Cs<sub>2</sub>PdIrO<sub>4</sub> (space group Amm2) was studied in r²SCAN, where its distance to the next valence band of its spin equals 0.00 eV.
Fe6OF11 (space group P1) was studied in r²SCAN+U, where its distance to the next valence band of its spin equals 0.20 eV and its distance to the valence top of the other spin equals 0.02 eV.
Within r²SCAN+rVV10, EuGa<sub>2</sub>Br<sub>8</sub> (space group C2/m) is found to have a distance to the next valence band of its spin of 0.00 eV.
Within r²SCAN+U, MgMn<sub>2</sub>V<sub>4</sub>O<sub>12</sub> (space group C2) is found to have a distance to the next valence band of its spin of 0.10 eV.
Within r²SCAN, Ca<sub>2</sub>N<sub>2</sub>At (space group C2/c) is found to have a distance to the next valence band of its spin of 0.29 eV.
AgSeO₄ (space group Pnma) was studied in r²SCAN, where its distance to the next valence band of its spin equals 0.22 eV.
C<sub>10</sub>H<sub>12</sub>CoN<sub>6</sub>O<sub>6</sub> (space group C2/c) was studied in r²SCAN+rVV10, where its distance to the next valence band of its spin equals 0.00 eV and its distance to the valence top of the other spin equals 0.20 eV.
Ag<sub>2</sub>FeNpO<sub>6</sub> (space group C2/m) was studied in r²SCAN+U, where its distance to the next valence band of its spin equals 0.09 eV.